First-principles data

Y₃TlF₁₀ [Fm3̄m] was studied in DFT-r2SCAN, where its density equals 5.62 g/cm3, its energy relative to competing phases equals -15 meV/atom and its atomization energy per atom equals 5.79 eV atom⁻¹.
Within DFT-r2SCAN, the (111) surface of Zr3Al [Pm-3n] is found to have an electron work function of 3.56 eV.